Calculated properties

Hf$_2$NbWO$_8$ (P1) (1/1 superlattice) was studied in MACE-MPA-0 (machine-learned potential), where its G$_H$ equals 65.13 GPa, its VRH Young's modulus equals 173.0 GPa, its highest phonon frequency at q = 0 for the cell used in the calculation equals 644.7 cm^-1, its Poisson's ratio (Voigt–Reuss–Hill average) equals 0.328, its isotropic aggregate V$_P$ equals 5.317 km s⁻¹ and its v$_t$ (polycrystal) equals 2.690 km s⁻¹. Within PBE+D3(BJ), a sheet of BiSbTe3 (two layers, parallel, Te over Sb) (remark: doubtful) is found to have an electron affinity of 4.23 eV. Within PET-OMAD-S (machine-learned potential), LiLaCdSbAs (Pmmm) (2/2 superlattice) is found to have a formation enthalpy of -0.65 eV atom⁻¹. Within PBEsol, NaAgCl$_2$ (P4/mmm) (1/1 superlattice) is found to have a formation enthalpy of -1.14 eV atom⁻¹. Within PBE, In$_6$N$_2$P$_2$SbAs (P3m1) (2/2 superlattice) is found to have a density ρ of 5.481 g cm⁻³, an average nearest-neighbor distance of 2.411 Å, a cell parameter a of 4.066 Å, a unit cell dimension c of 41.28 Å and an average nearest-neighbor distance around As (CN = 4) of 2.615 Å. Within SCAN, monoclinic C1 Mo1 N1 Ta2 W1 (Pm) (1 + 1 superlattice) is found to have a DOS within ~0.4 eV of E$_F$ of 0.449 states/eV per atom. Co$_6$AgIr (P-3m1) (2/2 superlattice) was studied in PBE, where its formation enthalpy equals 0.15 eV atom⁻¹. Within HSE06@PBE, an ultrathin sheet of MoTe$_2$ (double layer, interlayer rotation 180°, Te–Te eclipsed across the interface) is found to have a calculated min. direct gap of 1.638 eV. An ultrathin sheet of TaS$_2$ (double layer, interlayer rotation 180°, S–S eclipsed across the interface) was studied in PBE+D3(BJ), where its DOS within ~0.2 eV of E$_F$ equals 0.744 states/eV per atom and its binding energy per unit area between the two layers equals 0.366 J/m^2. ordered WSi$_{0.5}$Ge$_{0.5}$ (Pmm2) was studied in r²SCAN, where its mean atomic volume equals 15.3 Å³ per atom. CrMoN$_2$ (P-3m1) was studied in MACE-MPA-0 (machine-learned potential), where its K$_0$ equals 411 GPa. An ultrathin sheet of BiSbSeTe$_2$ (bilayer, one layer rotated by 180°, Te directly above Sb) was studied in HSE06 (remark: doubtful), where its electron affinity equals 4.27 eV. Cd3SSeTe (Cm) was studied in PBE, where its electron band mass equals 0.06 m_0. Within HSE06, PbCl2 (P42/mnm) is found to have a calculated E$_{gap}$ of 3.92 eV. As measured, PbCl2 (orthorhombic, Pnma) has a band gap of 4.86 eV (5 K, from n=1 and n=2 excitons, assumed hydrogenic, exciton series). Within r2SCAN+D3(BJ), In$_3$GaTe$_2$S$_2$ (P3m1) is found to have a formation enthalpy of -0.50 eV atom⁻¹. WGeSi (Cmcm) was studied in LDA, where its cell parameter a equals 4.587 Å, its b lattice parameter equals 7.965 Å, its unit cell dimension c equals 4.583 Å, its density ρ equals 11.29 g cm⁻³, its average nearest-neighbor distance equals 2.617 Å and its average nearest-neighbor distance around W (CN = 10) equals 2.647 Å. Within LDA, OsAsP (P2/m) (1/1 superlattice) is found to have a directional harmonic mean hole mass ⟨1/m$_h$*⟩⁻¹ of 0.299 m_0. ordered NiGe$_{0.5}$Si$_{0.5}$ (Pmm2) was studied in r²SCAN, where its DOS within ~0.4 eV of E$_F$ equals 0.293 states/eV per atom. CrMoNi$_6$ (Pmm2) (1/1 superlattice) was studied in PBEsol, where its DOS within ~0.4 eV of E$_F$ equals 1.081 states/eV per atom, its spin polarisation of the electronic states near the Fermi level equals 21.57 % and its maximum local spin moment equals 1.575 Bohr magnetons. Ta$_2$Ti$_2$Si$_3$Ge (Pmmm) (1/1 superlattice) was studied in MS2 (remark: doubtful: it includes the strain energy of another functional's geometry), where its formation enthalpy equals -0.31 eV atom⁻¹. An ultrathin sheet of MoS$_2$ was studied in MS2 (remark: doubtful: it includes the strain energy of another functional's geometry), where its formation enthalpy equals -0.91 eV atom⁻¹. SnPbZrRuO$_6$ (R3m) (1/1 superlattice) was studied in r²SCAN, where its calculated E$_{gap}$ equals 0.00 eV. An ultrathin sheet of InGaSeTe (bilayer, parallel stacking, Te over In) was studied in LDA (remark: doubtful), where its electron affinity equals 4.75 eV. Within r2SCAN+D3(BJ)-ATM, a sheet of Y2Te2Se is found to have an ionization energy of 6.16 eV. HfGe (P63/mmc) was studied in PET-MAD-S 1.6 (machine-learned potential) (remark: doubtful: it relaxed to a cell whose proportions differ from the given one's by over 8%), where its formation enthalpy equals -0.55 eV atom⁻¹. Within PW91, zinc-blende Si$_{0.5}$Ge$_{0.5}$ (1/1 superlattice) is found to have a calculated E$_{gap}$ of 0.69 eV. Experiment gives Si0.5Ge0.5 (alloy, amorphous) an optical gap of 1.43 eV (film, hydrogenated a-Si,Ge:H, about 50 at.% Ge, magnetron sputtered, Tauc plot). Within r2SCAN+D3(BJ), TiSeS (P3m1) (3/3 superlattice) (remark: doubtful) is found to have a DOS within ~0.4 eV of E$_F$ of 0.199 states/eV per atom. Within PBEsol, SnSi2GeO8 (P-4m2) (2 + 2 superlattice) is found to have an electron band mass of 0.65 m_0. ordered Hf$_{1.5}$Zr$_{1.5}$O (P312) (2/2 superlattice) was studied in SevenNet-l3i5 (machine-learned potential), where its formation enthalpy equals -1.37 eV atom⁻¹. AlGaAs2 (P3m1) (2 + 2 superlattice) was studied in GLLB-SC, where its electron band mass equals 0.12 m_0. HfZrTi$_2$Si$_4$ (P-1) (2/2 superlattice) was studied in r²SCAN, where its mean atomic volume equals 16.1 Å³ per atom. Within rev-vdW-DF2, an ultrathin sheet of SnBiSbTe$_4$ (parallel-stacked bilayer, Te on top of Te) (remark: doubtful) is found to have an ionization energy of 5.17 eV.